{"formula": "NbZnGa", "sg": "P4/nmm", "case": "(100) surface, 5.5 Å film", "xc": "DFT-r2SCAN", "surface energy [J/m²]": 2.0}
{"formula": "Ta2Fe3Ga", "sg": "P63/mmc, #194", "case": "(10-10) facet, 12.5 Å film", "xc": "HSEsol", "remark": "doubtful: it includes the strain energy of another functional's geometry", "surface energy [J/m²]": 2.7}
{"formula": "CuGe2As3", "sg": "Cc, #9", "case": "(010) facet, 11.9 Å film", "xc": "DFT-r2SCAN", "surface energy [J/m²]": 0.7}
{"formula": "MgZn2SSe2", "sg": "P3m1, #156", "case": "(11-20) facet, 6.0 Å film", "xc": "PET-MAD-S 1.6 (machine-learned potential)", "surface energy [J/m²]": 0.5}
{"formula": "CaIrGa4", "sg": "Pmma, #51", "case": "(001) facet, 6.9 Å film", "xc": "DFT-r2SCAN", "surface energy [J/m²]": 1.1}
{"formula": "PbSn5Te6", "sg": "C2/m", "case": "(010) surface, 13.4 Å film", "xc": "SCAN+rVV10", "remark": "doubtful: it includes the strain energy of another functional's geometry", "surface energy [J/m²]": 0.3}
{"formula": "Nb2VSe4", "sg": "C2/m", "case": "(010) surface, 6.9 Å film", "xc": "MACE-MPA-0 (machine-learned potential)", "remark": "not the ground state", "surface energy [J/m²]": 0.8}
{"formula": "TiTa", "sg": "Cmmm, #65", "case": "(100) facet, 9.3 Å film", "xc": "HISS", "remark": "doubtful: it includes the strain energy of another functional's geometry", "surface energy [J/m²]": 2.4}
{"formula": "Ti2RuNiGe2", "sg": "Pmn21, #31", "case": "(100) facet, 7.6 Å film", "xc": "DFT-HSE06", "remark": "doubtful: it includes the strain energy of another functional's geometry", "surface energy [J/m²]": 2.2}
{"formula": "MnPdP", "sg": "P4/nmm", "case": "(100) surface, 9.1 Å film", "xc": "PET-OMat-S (machine-learned potential)", "surface energy [J/m²]": 1.3}
{"formula": "YRu2CP", "sg": "Cmcm, #63", "case": "(100) facet, 7.5 Å film", "xc": "SOGGA", "remark": "doubtful: it includes the strain energy of another functional's geometry", "surface energy [J/m²]": 2.4}
{"formula": "monoclinic wolframite-type copper(II) tungstate", "case": "(001) facet, 10.0 Å film", "xc": "DFT-HSE06", "remark": "not the ground state", "surface energy [J/m²]": 0.9}
{"formula": "RbLi2YCl6", "sg": "R-3, #148", "case": "(11-20) facet, 9.7 Å film", "xc": "r²SCAN+rVV10", "surface energy [J/m²]": 0.3}
{"formula": "Mg2Zn2Al", "sg": "P4/mbm, #127", "case": "(100) facet, 9.9 Å film", "xc": "DFT (LDA)", "remark": "doubtful: it includes the strain energy of another functional's geometry", "surface energy [J/m²]": 1.1}
{"formula": "Ta2RuPt", "sg": "I4/mmm, #139", "case": "(100) facet, 6.1 Å film", "xc": "MS0", "remark": "doubtful: it includes the strain energy of another functional's geometry", "surface energy [J/m²]": 3.0}
{"formula": "corundum-type gallia", "case": "(11-20) facet, 5.0 Å film", "xc": "MACE-MPA-0 (machine-learned potential)", "surface energy [J/m²]": 1.2}
{"formula": "Ca2MgS3", "sg": "P-3m1, #164", "case": "(11-20) facet, 9.7 Å film", "xc": "DFT-PBEsol", "surface energy [J/m²]": 1.0}
{"formula": "TaV3Ga2C2", "sg": "P3m1", "case": "(11-20) surface, 4.4 Å film", "xc": "DFT-HSE06", "remark": "doubtful: it includes the strain energy of another functional's geometry", "surface energy [J/m²]": 2.6}
{"formula": "Ca2BeN2", "sg": "I4/mmm", "case": "(100) surface, 7.0 Å film", "xc": "r²SCAN+rVV10", "remark": "doubtful: it includes the strain energy of another functional's geometry", "surface energy [J/m²]": 1.7}
{"formula": "Ti2FeCoSb2", "sg": "I-42d, #122", "case": "(110) facet, 6.2 Å film", "xc": "DFT-PBEsol", "surface energy [J/m²]": 1.9}
{"formula": "vacancy-ordered double perovskite Cs2TeCl6", "sg": "Fm-3m", "case": "(111) surface, 6.0 Å film", "xc": "optB88-vdW", "remark": "doubtful: it includes the strain energy of another functional's geometry", "surface energy [J/m²]": 0.2}
{"formula": "TiNb2Ru3", "sg": "P4/mmm, #123", "case": "(110) facet, 6.4 Å film", "xc": "r²SCAN+SOC", "remark": "doubtful: it includes the strain energy of another functional's geometry", "surface energy [J/m²]": 2.4}
{"formula": "ThCd2", "sg": "P6/mmm", "case": "(11-20) surface, 7.5 Å film", "xc": "DFT-r2SCAN", "surface energy [J/m²]": 1.0}
{"formula": "Y5Ru4Ni", "sg": "P4/mmm", "case": "(110) surface, 9.5 Å film", "xc": "HISS", "remark": "doubtful: it includes the strain energy of another functional's geometry", "surface energy [J/m²]": 1.8}
{"formula": "KZnSb", "sg": "P-6m2, #187", "case": "(11-20) facet, 6.7 Å film", "xc": "DFT-HSE06", "surface energy [J/m²]": 0.4}
{"formula": "CaIn2SnBi2", "sg": "Pmc21, #26", "case": "(110) facet, 8.5 Å film", "xc": "DFT-HSE06", "remark": "doubtful: it includes the strain energy of another functional's geometry", "surface energy [J/m²]": 0.3}
{"formula": "Y2Zn2Al", "sg": "P4/mbm, #127", "case": "(100) facet, 10.4 Å film", "xc": "HSE12", "remark": "doubtful: it includes the strain energy of another functional's geometry", "surface energy [J/m²]": 1.2}
{"formula": "ScZrTaO6", "sg": "P42nm, #102", "case": "(100) facet, 4.8 Å film", "xc": "SevenNet-l3i5 (machine-learned potential)", "surface energy [J/m²]": 1.0}
{"formula": "PtAu2", "sg": "P-3m1, #164", "case": "(11-20) facet, 4.3 Å film", "xc": "EAM (force field)", "surface energy [J/m²]": 0.8}
{"formula": "MgZr4Cu", "sg": "P4/mmm, #123", "case": "(101) facet, 12.1 Å film", "xc": "EAM (force field)", "surface energy [J/m²]": 1.7}
{"formula": "Ta6Mo", "sg": "R-3, #148", "case": "(10-10) facet, 10.5 Å film", "xc": "PET-OMAD-S (machine-learned potential)", "surface energy [J/m²]": 2.8}
{"formula": "MoAs2 (molybdenum diarsenide)", "sg": "C2/m, #12", "case": "(010) facet, 9.8 Å film", "xc": "DFT-HSE06", "remark": "doubtful: it includes the strain energy of another functional's geometry", "surface energy [J/m²]": 1.6}